Q: What does PW91 give for cubic BaTiO3 in Pm-3m?
A: The highest zone-centre vibration of the computed cell is 736.2 cm⁻¹.

Q: What does DFT-PBE give for Mn substituting for Ni in RuCo2Ni2 in R-3m (25% Mn)?
A: The lattice constant a is 2.559 Å, the lattice constant c is 30.82 Å, the mean distance from the doped site to its 12 nearest neighbours is 2.537 Å and the change in volume per atom is -0.078 %.

Task: estimate the MACE-MPA-0 (machine-learned potential) result for BaSrZrTiO6 in Pmmm.
Answer: bulk modulus 157 GPa

Task: estimate the DFT-PBE result for C substituting for Ge in wurtzite SiGe in P63mc (1 in 24) (remark: doubtful: it includes the strain energy of another functional's geometry).
Answer: substitution energy 1.34 eV

Task: estimate the rVV10 result for a 2D slab of MgSiTe3 in R3m (3-layer).
Answer: cleavage energy 0.39 J/m2

Task: estimate the DFT-PBE result for a slab model of the (110) surface of calcium (approx. thickness 10 Å, Ba instead of the outermost Ca).
Answer: density of states within about 0.2 eV of the Fermi level 1.549 states/eV per atom

Task: estimate the DFT-PBEsol result for Mo at the Ta position (Mo_Ta) in Cu2AgTaSe4 in P-42m (1 of 4 replaced).
Answer: net spin moment of the cell 1 μB and largest spin moment on one atom 0.625 μB

Q: What does DFT-PBEsol give for S at the P position (S_P) in Sr3BPO3 in P63/mmc (12.5% S-doped) (remark: doubtful: the moment doesn't fit the electron count, so bands are partly filled on this k-mesh)?
A: The net spin moment of the cell is 0.500 μB and the largest spin moment on one atom is 0.008 μB.

Task: estimate the DFT-PBE result for copper.
Answer: density of states within about 0.2 eV of the Fermi level 0.294 states/eV per atom and mean Fermi velocity 11.04 10⁵ m/s

Q: What does LDA+U give for Ni at the Fe position (Ni_Fe) in KFeSe2 in C2/c (1 of 8 replaced)?
A: The net spin moment of the cell is 2 μB and the largest spin moment on one atom is 3.557 μB.

Q: What does r2SCAN+D3(BJ)-ATM give for a neutral N interstitial (N_i) in anatase iridium oxide (supercell size: 30 atoms)?
A: The density of states within about 0.4 eV of the Fermi level is 0.468 states/eV per atom.

Q: What does PET-MAD-S 1.6 (machine-learned potential) give for PtCuAl4 in P4/mmm?
A: The shear modulus (Hill average) is 47.27 GPa, the Young's modulus (Hill average) is 123.6 GPa, the elastic constant C11 is 172.3 GPa, the elastic constant C12 is 61.56 GPa, the elastic constant C13 is 83.66 GPa and the elastic constant C33 is 163.3 GPa.

Q: What does DFT-r2SCAN give for Si at the P position (Si_P) (site 1 of 2) in Nb4AsP3 in C2 (8.33% Si-doped) (remark: doubtful: the average over energy may be far from the value at the Fermi level itself, and can even change the other way)?
A: The density of states within about 0.4 eV of the Fermi level is 0.278 states/eV per atom.

Q: What does DFT-PBEsol give for Ca2Ge2Se3Te3 in Cm?
A: The lattice constant a is 16.28 Å, the lattice constant b is 4.825 Å, the lattice constant c is 7.186 Å, the density is 5.068 g/cm³, the mean distance to the nearest neighbour is 2.737 Å and the β of the conventional cell is 101.1 °.

Q: What does DFT-PBE give for the VSiC2 (11-20) surface in R3m (thickness t = 9.3 Å)?
A: The work function is 4.45 eV.

Q: What does r2SCAN+rVV10 give for Fe3CoPdNi in Amm2?
A: The calculated band gap is 0.00 eV.

Q: What does DFT (LDA) give for the L10 NiCu (110) surface in P4/mmm (thickness t = 7.0 Å)?
A: The density of states within about 0.2 eV of the Fermi level is 1.672 states/eV per atom.

Q: What does PET-OMat-S (machine-learned potential) give for Mg3Zn2CdTe6 in P31m?
A: The transverse speed of sound in a polycrystal is 1.810 km/s and the elastic Debye temperature is 187.9 K.

Q: What does EAM (force field) give for CoNiCu in P3m1?
A: The volume is 11.3 Å³/atom.

Task: estimate the DFT-r2SCAN result for RbKTiCl6 in F-43m (remark: doubtful).
Answer: mean electron mass 2.57 m_e

Q: What does DFT-PBEsol give for the ZrTiSi2 (100) surface in Pmn21 (thickness t = 5.6 Å)?
A: The density of states within about 0.2 eV of the Fermi level is 0.543 states/eV per atom.

Q: What does LAK give for Hf3TiCN3 in R3m (remark: doubtful: it includes the strain energy of another functional's geometry)?
A: The energy of formation is -1.64 eV/atom.

Q: What does SevenNet-0 (machine-learned potential) give for ReW3S6Se2 in P3m1 (remark: doubtful: it includes the strain energy of another functional's geometry)?
A: The energy of formation is -0.66 eV/atom.

Task: estimate the DFT-PBE result for a neutral Cu vacancy (site 1 of 2) in YBCO (YBa2Cu3O7) (26-atom cell, from the pure elements).
Answer: defect formation energy 1.57 eV